Calculated properties

GGA-PBE predicts that RuCoPdNi (space group Pmmm) (remark: doubtful) has an electronic density of states near the Fermi level (within about 0.2 eV) of 1.321 states/eV per atom.

r²SCAN predicts that delta2-MoN has an electronic density of states near the Fermi level (within about 0.2 eV) of 0.810 states/eV per atom and a Fermi-surface average of v<sub>F</sub> of 3.600 10⁵ m/s.